tetragonal dilead molybdate (Pb2MoO5) (I4mm) by HSE06+BSE -> E_b (lowest direct exciton) 0.995 eV, optical gap (lowest bright exciton) 2.403 eV, strong optical absorption onset E_onset at 10 μm⁻¹ 2.255 eV
orthorhombic VWMo2Si8(010) slab (Cmm2), 7.8 Å film by HSE06 hybrid DFT -> calculated bandgap 0.00 eV
CaSb2O4 (C2/m), neutral Li interstitial, 28-atom cell, from the pure elements by rVV10 -> defect formation energy -0.30 eV
orthorhombic ordered PbS0.25Se0.75 (Imm2) by DFT (PBEsol) -> calculated highest occupied to lowest unoccupied eigenvalue gap 0.131 eV
tetragonal Y5RuAg4(101) slab (P4/mmm), 10.3 Å film by MACE-MPA-0 (machine-learned potential) -> surface energy σ 1.08 J m⁻²
CoO8Cl2, Br substituting for Cl in a sheet, 1 in 6 by r2SCAN meta-GGA -> electron affinity (EA) 5.88 eV
rhombohedral silver(I) chloride (AgCl) (R3m), (11-20)-oriented surface, 6.3 Å film by r2SCAN meta-GGA -> electron affinity (EA) 4.40 eV [lab value: AgCl (Fm-3m): electron affinity 3 eV]
δ3-molybdenum mononitride, Re_Mo defect (site 1 of 2), 1 in 16 by r²SCAN+SOC -> substitution energy E_sub 1.49 eV
trigonal Hf6N2O (P-31m), P_N defect, 1 in 6 by vdW-DF3-opt1 -> substitution energy E_sub 2.65 eV
Ta2AlO6 (P42/mnm), (100) surface, 9.3 Å film by r2SCAN meta-GGA -> electron affinity (EA) 4.00 eV
hexagonal Zr2Cr3Si (P63/mmc) by HSE06 hybrid DFT -> density of states within about 0.4 eV of the Fermi energy 0.679 states/eV per atom
tetragonal RuCuCo2Al4 (I4/mmm), neutral Cu_Ru defect, 32-atom cell, from the pure elements by r²SCAN+SOC -> defect formation energy 1.13 eV
Zr3Ta2AlC2 (P3m1), Ga substituting for Al, 1 in 4 by PET-MAD-S 1.6 (machine-learned potential) -> substitution energy E_sub -0.12 eV
cubic La6NiSn2 (Fm-3m) by PBEsol+DMFT -> maximum long-time d-shell magnetic moment in the paramagnetic phase 0.071 μB, largest instantaneous d-electron local moment 1.044 μB, QP mass enhancement 1.025
SrMn2F6 (P-31m), (10-11) surface, 10.5 Å film by HSE06 hybrid DFT -> net spin moment 1.11 Bohr magnetons per atom
trigonal InSnSb (P3m1), Pb_In defect, 1 in 9 by r2SCAN meta-GGA (remark: doubtful) -> substitution energy E_sub 0.28 eV